Ge(001) contacted by PdPb<sub>2</sub> by r²SCAN with HSE06 band edges (remark: this method failed its lab check) → electron Schottky barrier 0.66 eV, hole Schottky barrier -0.01 eV
KTaO3/SrZr0.75Ge0.25O3 on SrZr0.75Ge0.25O3(001) by a dielectric-dependent hybrid+SOC → valence-band edge of KTaO<sub>3</sub> above that of SrZr<sub>0.75</sub>Ge<sub>0.25</sub>O<sub>3</sub> 0.145 eV, calculated energy gap of KTaO<sub>3</sub> 3.682 eV, calculated energy gap of SrZr<sub>0.75</sub>Ge<sub>0.25</sub>O<sub>3</sub> 5.997 eV
BiSi/a-HfO<sub>2</sub> gate stack by r²SCAN (remark: a learned potential made the glass) → Φ<sub>m</sub>,vac (separated metal slab) 4.289 eV, W<sub>sep</sub> (unrelaxed) 0.629 J m-2
Zr(0001) on a TiTe<sub>2</sub>(0001) substrate by r²SCAN+rVV10 → ideal work of separation 1.90 J m-2, d<sub>min</sub> (film–substrate) 2.85 Å, junction contact potential -0.65 eV
2D heterostructure Mo<sub>0.75</sub>W<sub>0.25</sub>Se<sub>2</sub>/HfSeS by r²SCAN+rVV10 with HSE06 band edges → conduction-band edge of Mo<sub>0.75</sub>W<sub>0.25</sub>Se<sub>2</sub> above that of HfSeS 0.949 eV
P incorporated on the As sublattice at the AlAs-on-GaAs(001) interface, sheet concentration of 1.56×10¹⁴ atoms/cm² by HSE06 → energy at the As site in bulk GaAs relative to the main interface site 0.11 eV, impurity energy on the As sublattice in the first atomic plane of GaAs, referenced to the principal interfacial site 0.05 eV, E<sub>rel</sub> (As site, AlAs atomic layer 2, main interface site = 0) 0.00 eV, energy at the As site in bulk AlAs relative to the main interface site 0.00 eV
BAs(001) contacted by LaGe by r²SCAN with HSE06 band edges (remark: this method failed its lab check) → electron Schottky barrier 1.08 eV, hole Schottky barrier 0.68 eV
2D heterostructure WSTe/MoTeSe by HSE06 with r²SCAN's spin-orbit shift → calculated energy gap of MoTeSe 1.592 eV, calculated energy gap of WSTe 1.649 eV
Cu(001) on N-ended TaN(10−12) (tungsten carbide structure) by r²SCAN+rVV10 → ideal work of separation 2.07 J m-2, adhesion work (no more than twice the surface energy of the metal) 2.07 J m-2, Young contact angle θ<sub>Y</sub> 89 °, vertical distance across the interface 1.61 Å
Zr<sub>3</sub>Te(110) on a Pt<sub>3</sub>Ge(112) substrate by r²SCAN+rVV10 → ideal work of separation 5.54 J m-2, d<sub>min</sub> (film–substrate) 2.64 Å, junction contact potential -1.50 eV
Fe2P-type Pd<sub>2</sub>Si(0001)–CuAu(101) interface by r²SCAN+rVV10 → ideal work of separation 2.54 J m-2, adhesion work (no more than twice the surface energy of the metal) 2.54 J m-2, Young contact angle θ<sub>Y</sub> 37 °, vertical distance across the interface 1.91 Å
CaTi<sub>2</sub>O<sub>4</sub>(021) on an AlSb(110) substrate by r²SCAN+rVV10 with HSE06 band edges (remark: this method failed a lab check: a barrier's change between two metals on one substrate) → electron Schottky barrier 0.92 eV, hole Schottky barrier 0.63 eV
Co2Si-type Ni<sub>2</sub>Si(210)–Ir(001) interface by r²SCAN+rVV10 → vertical distance across the interface 1.62 Å
AgGaTe<sub>2</sub>(101) on a cubic GaN(110) substrate by r²SCAN+rVV10 → ideal work of separation 0.70 J m-2, d<sub>min</sub> (film–substrate) 1.95 Å, interfacial dipole 0.16 eV
P-3m1 SiTe2(0001) on Cm AlGa3N4(010) [wurtzite (11-20)] by r²SCAN+rVV10 with HSE06 band edges (remark: this method failed a lab check: a barrier's change between two metals on one substrate) → electron Schottky barrier 2.50 eV, hole Schottky barrier 1.23 eV
AlInAs<sub>2</sub>(100) [zincblende (110)] on a ZnTe(110) substrate by HSE06 (remark: not checked against measurements) → valence-band edge of AlInAs<sub>2</sub> above that of ZnTe -0.09 eV, conduction-band edge of AlInAs<sub>2</sub> above that of ZnTe -0.72 eV